Simulation summary

Calculations on a Pt(Ni) center (next to 8 Ni and 4 Si) in tetragonal VNi₆Si (space group #123) (16.7% Pt doping) with TM (remark: doubtful: the average over energy may be far from the value at the Fermi level itself, and can even change the other way) yield a near-Fermi-level density of states (DOS, window half-width ≈ 0.4 eV) of 0.877 states/eV per atom.
Calculations on a Cr(V) center in tetragonal ZnV₂O₄ (1/8 substitution) with PBEsol yield a near-Fermi-level density of states (DOS, window half-width ≈ 0.4 eV) of 0.557 states/eV per atom, a spin polarisation near the Fermi level of 0.80 %, a cell spin magnetic moment of 1.224 μ_B and a maximum local spin moment of 2.419 μ_B.
Calculations on a neutral Y vacancy in YRuIrSi2 (space group I-4m2) (25-atom cell) with SG4 yield a near-Fermi-level density of states (DOS, window half-width ≈ 0.4 eV) of 0.413 states/eV per atom.
Calculations on an In(V) center in cubic Fr₂VBr₆ (space group #225) (1/4 substitution) with PBEsol yield a near-Fermi-level density of states (DOS, window half-width ≈ 0.4 eV) of 0.390 states/eV per atom, a spin polarisation near the Fermi level of 81.89 %, a cell spin magnetic moment of 1.999 μ_B and a maximum local spin moment of 0.759 μ_B.
Calculations on orthorhombic V₂P (space group #62) with WC yield a near-Fermi-level density of states (DOS, window half-width ≈ 0.4 eV) of 0.829 states/eV per atom.
With HSE06, we obtain for ZrNi4In (space group F-43m) a near-Fermi-level density of states (DOS, window half-width ≈ 0.4 eV) of 0.581 states/eV per atom.
With PBEsol, we obtain for a neutral Sc(Mg) center in cubic MgScNi₄ (space group #216) (cell size N_atoms = 24) a near-Fermi-level density of states (DOS, window half-width ≈ 0.4 eV) of 0.817 states/eV per atom.
With PBEsol, we obtain for V substituting for Al in C11b Cr2Al (space group I4/mmm) (1 in 9) a near-Fermi-level density of states (DOS, window half-width ≈ 0.4 eV) of 0.775 states/eV per atom.
Calculations on a Bi(Pt) center in Cu3Au-type Pt₃In (8.33% Bi doping) with r²SCAN yield a near-Fermi-level density of states (DOS, window half-width ≈ 0.4 eV) of 0.339 states/eV per atom.
With SCAN, we obtain for orthorhombic LaFe₂PN (space group #63) a near-Fermi-level density of states (DOS, window half-width ≈ 0.4 eV) of 0.753 states/eV per atom.
With HISS, we obtain for a Hf(Zr) center in orthorhombic Zr₂Zn₃Al₃ (space group #47) (1/8 substitution) a near-Fermi-level density of states (DOS, window half-width ≈ 0.4 eV) of 0.232 states/eV per atom.
Calculations on a Zr(Ta) center in Ta₂AlC MAX phase (space group #194) (25% Zr doping) with r²SCAN yield a near-Fermi-level density of states (DOS, window half-width ≈ 0.4 eV) of 0.315 states/eV per atom.
With optPBE-vdW, we obtain for V substituting for Ti (5-fold site) in Ti5P3 (space group P63/mcm) (1 in 20) a near-Fermi-level density of states (DOS, window half-width ≈ 0.4 eV) of 0.866 states/eV per atom.
With r²SCAN, we obtain for Cl substituting for Se in Cu2PdGeSe4 (space group I-42m) (1 in 16) a near-Fermi-level density of states (DOS, window half-width ≈ 0.4 eV) of 0.475 states/eV per atom.
With PBEsol, we obtain for a Zr(Ta) center in hexagonal Ta₂WMoP₄ (space group #187) (1/8 substitution) a near-Fermi-level density of states (DOS, window half-width ≈ 0.4 eV) of 0.395 states/eV per atom.
Calculations on a neutral V(In) center (site 1 of 4) in tetragonal SrMg₂In₉ (space group #123) (cell size N_atoms = 24) with r²SCAN yield a near-Fermi-level density of states (DOS, window half-width ≈ 0.4 eV) of 0.406 states/eV per atom.
Calculations on a neutral V(Ta) center (next to 2 Mo and 6 W) in orthorhombic Ta₆W₅Mo (space group #71) (cell size N_atoms = 24) with r²SCAN+SOC yield a near-Fermi-level density of states (DOS, window half-width ≈ 0.4 eV) of 0.825 states/eV per atom.
With LDA, we obtain for a Pt(Pd) center in tetragonal PdTl₂ (space group #140) (1/8 substitution) a near-Fermi-level density of states (DOS, window half-width ≈ 0.4 eV) of 0.433 states/eV per atom.
With LDA, we obtain for an Au(Ta) center (site 1 of 3) in orthorhombic Ta₅Si₃ (space group #69) (1/20 substitution) a near-Fermi-level density of states (DOS, window half-width ≈ 0.4 eV) of 0.407 states/eV per atom.
With HSE06, we obtain for a neutral Si vacancy in Ni3ZnSi2 (space group P6/mmm) (36-atom cell) a near-Fermi-level density of states (DOS, window half-width ≈ 0.4 eV) of 0.319 states/eV per atom.
With BEEF-vdW, we obtain for a neutral Pd(As) center (site 2 of 3) in tetragonal Ca₂MnPd₃As₄ (space group #115) (cell size N_atoms = 30) a near-Fermi-level density of states (DOS, window half-width ≈ 0.4 eV) of 0.461 states/eV per atom, a spin polarisation near the Fermi level of 10.34 %, a cell spin magnetic moment of 11.07 μ_B and a maximum local spin moment of 3.683 μ_B.
With PBEsol, we obtain for a Mg(Ba) center (next to 8 Ba, 4 Ca and 2 Sr) in tetragonal Ba₂SrCa (space group #99) (1/16 substitution) a near-Fermi-level density of states (DOS, window half-width ≈ 0.4 eV) of 1.404 states/eV per atom.
Calculations on an Ag(Zn) center (4-fold site) in orthorhombic La₂ScZn₃Ga₄ (space group #21) (1/9 substitution) with HISS yield a near-Fermi-level density of states (DOS, window half-width ≈ 0.4 eV) of 0.305 states/eV per atom.
Calculations on orthorhombic Hf₃TiC₃N (space group #38) with MS-PBEl yield a near-Fermi-level density of states (DOS, window half-width ≈ 0.4 eV) of 0.191 states/eV per atom.
With rMS-RPBEl, we obtain for a Si(Al) center in hexagonal Hf₂PdAl₃ (space group #194) (1/18 substitution) a near-Fermi-level density of states (DOS, window half-width ≈ 0.4 eV) of 0.760 states/eV per atom.
Calculations on an Y(La) center (18-fold site) in tetragonal La₂CoPd₃Ge₄ (space group #99) (1/8 substitution) with HSE12 yield a near-Fermi-level density of states (DOS, window half-width ≈ 0.4 eV) of 0.420 states/eV per atom.
Calculations on Hf2Nb2TiC5 (space group R-3m) with r²SCAN yield a near-Fermi-level density of states (DOS, window half-width ≈ 0.4 eV) of 0.234 states/eV per atom.
With r²SCAN+rVV10, we obtain for rhombohedral InGe₆Te₈ (space group #148) a near-Fermi-level density of states (DOS, window half-width ≈ 0.4 eV) of 0.344 states/eV per atom.
Calculations on L1₂-ordered Pt₃Ag with LDA yield a near-Fermi-level density of states (DOS, window half-width ≈ 0.4 eV) of 0.910 states/eV per atom.
With r²SCAN+rVV10, we obtain for orthorhombic Fe₂AgS₃ (space group #64) a near-Fermi-level density of states (DOS, window half-width ≈ 0.4 eV) of 0.698 states/eV per atom.
With PBEsol, we obtain for a neutral Vac(Fe) center in hexagonal V₂Fe₃Ge (space group #194) (cell size N_atoms = 36) a near-Fermi-level density of states (DOS, window half-width ≈ 0.4 eV) of 1.160 states/eV per atom, a spin polarisation near the Fermi level of 4.27 %, a cell spin magnetic moment of 23.3 μ_B and a maximum local spin moment of 1.608 μ_B.
With HSE06, we obtain for a Cd(Zn) center in rhombohedral Cu₆Zn (space group #148) (1/4 substitution) a near-Fermi-level density of states (DOS, window half-width ≈ 0.4 eV) of 0.235 states/eV per atom.